BiInMnO6 [P-31c, no. 163], at 600 K by r2SCAN+U => cubic-to-harmonic force ratio in percent at classical thermal displacements 20, four-phonon percentage of the total scattering rate of heat-carrying phonons 7, percentage contribution of tunneling to thermal conductivity 8
FeMgO6Te [P312, no. 149] by r2SCAN+U and HSE06 => frequency of the highest polar LO mode 725 cm⁻¹
chalcopyrite-type LiN2P by r2SCAN => band center of the strongest IR absorption 1012 cm⁻¹, integrated molar absorption coefficient of the strongest IR band 1470 km/mol, sum of IR intensities 4746 km/mol, frequency of the highest polar LO mode 1181 cm⁻¹
SnTaV3O12 [R3c] by r2SCAN => frequency of the highest polar LO mode 1054 cm⁻¹